| Formula | Space group | Functional | Remark | E_f [eV per atom] |
|---|---|---|---|---|
| Ni₂Cu₇Sn₃ | P3m1 | DFT-LDA | doubtful: it includes the strain energy of another functional's geometry | 0.0 |
| ordered W₀.₇₅Mo₀.₂₅Se₁.₅Te₀.₅ | Pmm2 | rev-vdW-DF2 | - | -0.4 |
| TaNbRu₃ | Cmcm | PET-MAD-S 1.6 (machine-learned potential) | - | -0.3 |
| Mg₃Pb₃Se₅Te | P3m1 | DFT (PBEsol) | - | -0.7 |